Calculations on NaFe2TiO6 (space group C2) with r2SCAN yield a net moment of 0.90 μB per atom.

Calculations on (NH4)2B4O7·H2O (space group C2) with r2SCAN+rVV10 yield a net moment of 0.00 μB per atom.

With r2SCAN, we obtain for C18Lu10Mn13 (space group #217) (remark: the magnetic order is undecided) a net moment of 0.12 μB per atom.

With r2SCAN, we obtain for MnAlC2 (space group P63/mmc) a net moment of 0.00 μB per atom.

Calculations on BeNa2O4Si (space group #20) with r2SCAN yield a net moment of 0.00 μB per atom.

With r2SCAN, we obtain for CrF6Sn (space group #2) a net moment of 0.50 μB per atom.

With r2SCAN+U+rVV10, we obtain for BrCl2Mn (space group #12) a net moment of 0.00 μB per atom.

With r2SCAN+rVV10, we obtain for CrHf2Mn2N5 (space group #166) a net moment of 0.00 μB per atom.